First-principles data

DFT (r2SCAN) predicts that the eta-Ti3Zn3O(100) surface has a surface energy per unit area of 2.00 J/m^2.
DFT (r2SCAN) gives the Ca5Ge3O11(011) surface [P-1] a surface energy per unit area of 0.85 J/m^2.
r2SCAN+rVV10, against HSE06's band edges predicts that a Co_{Sn} center in 4H-SnS2 has a donor ionization energy of 1.24 eV, an energy of the defect's acceptor level (E_VBM = 0) of 0.91 eV, a deepest defect transition level, from the nearer of the VBM and CBM of 0.91 eV, a defect emission peak energy of 0.00 eV and a classical capture barrier height in the configuration coordinate diagram of 0.00 eV.
DFT (r2SCAN) gives the (001) surface of Sc2SbO [Pmmn] a surface energy per unit area of 0.68 J/m^2.
hybrid DFT (HSE06) predicts that Na6Pb3P4S16 [R3m] has a computed minimum direct band gap of 3.30 eV and a computed SOC-corrected band gap of 2.88 eV. Experiment gives Na6Pb3P4S16 (β, cubic) a band gap of 2.57 eV.
r2SCAN+rVV10 predicts that the MgHgZn2Se4(001) surface [I-4] has a surface energy per unit area of 0.50 J/m^2.
DFT (r2SCAN) predicts that LaTaSi3 [P63/mmc] has a modulus of elasticity in shear of 83 GPa and a Young's modulus of 204 GPa.
r2SCAN+rVV10 predicts that SnSbTe3 [R-3] has a modulus of elasticity in shear of 14 GPa and a Young's modulus of 35 GPa.
DFT (r2SCAN) gives La2MgRuO6 [R-3] a magnetic moment of 0.20 μ_B/atom.
DFT (r2SCAN) gives the (20-1) surface of Ag3BiSe4 [C2/m] a surface energy per unit area of 0.40 J/m^2.
DFT (r2SCAN) gives Nd3ErO6 [R-3] an atomic volume of 16.5 Å³ per atom.
DFT (r2SCAN) gives the Dy3Ni3Ga8(123) surface [Immm] (no spin) a work function Φ of 4.10 eV.
r2SCAN+rVV10 gives SrAs2P [C2/m] a computed band gap Eg of 0.00 eV.
G0W0 from r2SCAN predicts that In2GeTe [I-42d] (start: r²SCAN) has a smallest vertical quasi-particle gap at the G₀W₀ level with an r²SCAN reference of 0.31 eV and a difference between the direct and fundamental band gaps (G0W0 from r2SCAN) of 0.00 eV.
RPBE predicts that the Ba6Ni5O15(01-12) surface [R32] has a DFT (RPBE) adsorption energy for H* of -1.90 eV.
r2SCAN+rVV10 predicts that RbPdCd3 [R-3m] has a modulus of elasticity in shear of 14 GPa and a Young's modulus of 38 GPa.
derived from HSE06, and from the study of a defect (r2SCAN+rVV10, against HSE06's band edges) gives a C_{As} center in Ca2CdAs2 [Cm] a formation energy of ionized C at the VBM of 3.37 eV.
r2SCAN+rVV10 gives Fe5B6 [Cmmm] a compression modulus of 249 GPa.
DFT (r2SCAN) gives SrZrTeO6 [P312] a magnetic moment of 0.00 μ_B/atom.
hybrid DFT (HSE06) predicts that K2SrTaNb5Cl18 [P1] has a computed minimum direct band gap of 1.68 eV, a computed SOC-corrected band gap of 1.65 eV, a density of 3.54 g cm⁻³ and a decomposition energy (negative if stable) of -1 meV/atom.
DFT (r2SCAN) predicts that Hf26Zr13BN26 [R3] (no spin) has a computed band gap Eg of 0.00 eV.
DFT (r2SCAN) predicts that La3Rh7As4 [C2/m] has a magnetic moment of 0.00 μ_B/atom.
DFT (r2SCAN) predicts that the TiReB(11-20) surface [P-62m] has a surface energy per unit area of 2.90 J/m^2.
r2SCANh gives Ca32Ti7WN32 [P1] (remark: the magnetic order is undecided) a magnetic moment of 0.03 μ_B/atom.
DFT (r2SCAN) gives a Be_{i} center in Ta2V2C3 [C2/m] a binding energy (BE) of one additional Be atom of -1.87 eV, a relaxation volume of one Be interstitial of 6.9 Å³ and a Be-induced change in net cell magnetic moment (one atom added) of 0.00 μ_B.
r2SCAN+rVV10 gives Hg8Cd23ReTe32 [P-42m] a ΔHf of -0.35 eV atom⁻¹.
DFT (r2SCAN) predicts that Ca2PCl [R-3m] has a compression modulus of 39 GPa.
DFT-PBEsol gives HfTa5Mo6 [Immm] a density of 13.91 g cm⁻³, a decomposition energy (negative if stable) of 29 meV/atom and a DOS at EF of 0.78 per eV per atom.
r2SCAN+rVV10 predicts that NbOBr2Cl [C2] has a ΔHf of -1.71 eV atom⁻¹.
RPA, on RPBE's structures predicts that the (001) surface of MoGe2 [Pnma] has a RPA adsorption energy of CO of -1.04 eV.
DFT (r2SCAN) predicts that USb [Pm-3m] has a density of 11.25 g cm⁻³, a decomposition energy (negative if stable) of 150 meV/atom, a cohesive energy (E_coh) of 4.58 eV atom⁻¹ and a DOS at EF of 0.25 per eV per atom. In the lab, USb (Fm-3m) shows a cohesive energy of 930 kJ/mol (heats of formation). In the lab, USb (NaCl type, Fm-3m) shows a density of 9.98 g/cm³.
DFT (r2SCAN) gives Ti3Bi [Cmcm] (remark: with spin-orbit coupling) a decomposition energy (negative if stable) of 42 meV/atom.